DFT results

Crystal	Space group	Case	Functional	Result
HfTi2MoN2 (hafnium titanium molybdenum nitride)	C2	-	r²SCAN	cell parameter a 6.034 Å; cell parameter along the b axis 8.650 Å; lattice parameter c 4.398 Å; theoretical density 8.409 g cm⁻³; mean nearest-neighbour distance 2.053 Å; average distance from Ti to its 3 nearest neighbors 2.050 Å
CuCrSnS4 (copper chromium tin sulfide)	Imma	-	GGA-PBEsol	cell parameter a 7.000 Å; cell parameter along the b axis 7.247 Å; lattice parameter c 10.11 Å
NbWCN	Pmma	-	r²SCAN	cell parameter a 5.548 Å; cell parameter along the b axis 2.961 Å; lattice parameter c 5.126 Å
Nb3In intermetallic	Pm-3n	Cd incorporated on the In sublattice, on 1 of 8 sublattice sites	GGA-PBEsol	cell parameter a 5.254 Å; average nearest-neighbor distance at the 12-coordinate dopant site 2.938 Å; volume change per atom -0.167 %
TaNb2C3	Immm	under +2% of biaxial strain in the (001) plane ({110} on the underlying cubic axes)	DFT-LDA	cell parameter a 3.190 Å; cell parameter along the b axis 4.510 Å; lattice parameter c 9.275 Å
Ga2AlP2As	P3m1	Si incorporated on the Al sublattice, on 1 of 4 sublattice sites	r²SCAN	cell parameter a 3.905 Å; lattice parameter c 9.531 Å; average nearest-neighbor distance at the 4-coordinate dopant site 2.354 Å; volume change per atom -0.671 %
C15 HfMo2	-	Re incorporated on the Mo sublattice, on 1 of 16 sublattice sites	GGA-PBEsol	cell parameter a 7.485 Å; average nearest-neighbor distance at the 6-coordinate dopant site 2.647 Å; volume change per atom -0.152 %
Ba2MgInSi2 (barium magnesium indium silicide)	Pmm2	-	GGA-PBEsol	cell parameter a 4.553 Å; cell parameter along the b axis 4.936 Å; lattice parameter c 7.897 Å; theoretical density 4.397 g cm⁻³; mean nearest-neighbour distance 2.941 Å; average distance from Si to its 3 nearest neighbors 2.631 Å
Sn2Ge3Si3	P3m1	Ga substituting for Si (site 3 of 3), 1 in 12	DFT-LDA	cell parameter a 4.050 Å; lattice parameter c 13.41 Å; average nearest-neighbor distance at the 4-coordinate dopant site 2.438 Å; volume change per atom 0.052 %
zinc-blende CdSe	F-43m	Cl substituting for Se, 1 in 16	GGA-PBEsol	cell parameter a 6.114 Å; average nearest-neighbor distance at the 4-coordinate dopant site 2.786 Å; volume change per atom 1.187 %
FeCoB (iron cobalt boride)	Ima2	+1.5% biaxial strain in the (001) plane, {100} in the parent tetragonal cell	GGA-PBEsol	cell parameter a 4.211 Å; cell parameter along the b axis 5.050 Å; lattice parameter c 4.908 Å
GeSi5	C2/m	As incorporated on the Si sublattice (site 4 of 5), with 5% arsenic	GGA-PBEsol	cell parameter a 14.36 Å; cell parameter along the b axis 3.901 Å; lattice parameter c 9.188 Å; average nearest-neighbor distance at the 4-coordinate dopant site 2.446 Å; volume change per atom 0.398 %